DFT (r2SCAN) gives AuAsSe (#11) (under an applied pressure of 3 GPa) (remark: doubtful) a N(E) within ~0.2 eV of EF of 0.372 states/eV per atom.
DFT (r2SCAN) gives Sn3Ge2 (#8) (sheared by +3.6% between the [100] and [010] axes) a N(E) within ~0.2 eV of EF of 0.400 states/eV per atom, a strain energy Es of 3.413 meV per atom and a shear stress σs of 1.096 GPa.